Computed values

formula & symmetry & theory & result & measured \\
\hline
zinc-blende CdS & F-43m & r²SCAN+rVV10 & calculated density 4.79 g cm⁻³; energy relative to the most stable decomposition products -393 meV per atom; cohesive energy 2.99 eV/atom & density = 4.82 g/cm³ (cubic); CdS (phase not stated): cohesive energy = 132 kcal/mol, or 2.86 eV per atom (four-coordinate structure) \\
shandite-type Ni3Sn2S2 & R-3m & r²SCAN+rVV10 & calculated density 7.08 g cm⁻³; energy relative to the most stable decomposition products 3 meV per atom; cohesive energy 4.39 eV/atom; density of states at the Fermi energy 0.40 per eV per atom & density = 6.97 g/cm³ (rhombohedral, calculated from X-ray cell) \\
RhBi2 & P21/c & r²SCAN+rVV10 & calculated density 11.81 g cm⁻³; energy relative to the most stable decomposition products -49 meV per atom; cohesive energy 3.87 eV/atom; density of states at the Fermi energy 0.16 per eV per atom & density = 11.94 g/cm³ (α, X-ray) \\
wurtzite-kesterite ZnCu$_2$SiS$_4$ & - & r2SCAN & calculated density 4.04 g cm⁻³; energy relative to the most stable decomposition products -17 meV per atom; cohesive energy 3.90 eV/atom & ZnCu2SiS4 (orthorhombic, Pmn21): density = 3.94 g/cm³ \\
V$_2$Zn$_3$O$_8$ & P$\bar{1}$ & r²SCAN+U & calculated density 4.42 g cm⁻³; energy relative to the most stable decomposition products 24 meV per atom & V2Zn3O8 (Cmce): density = 5000 kg/m³ \\
ZnSc2Se4 & Fd-3m & r²SCAN+rVV10 & calculated density 4.76 g cm⁻³; energy relative to the most stable decomposition products 14 meV per atom; cohesive energy 4.62 eV/atom & - \\
ZnCu$_4$Ni$_3$ & P4mm & r2SCAN & calculated density 9.18 g cm⁻³; energy relative to the most stable decomposition products 37 meV per atom; cohesive energy 3.90 eV/atom; density of states at the Fermi energy 0.76 per eV per atom & - \\
Ta$_3$Bi$_2$S$_6$ & P6$_3$/mcm & r²SCAN+rVV10 & calculated density 7.78 g cm⁻³; energy relative to the most stable decomposition products -34 meV per atom; cohesive energy 5.45 eV/atom; density of states at the Fermi energy 0.30 per eV per atom & - \\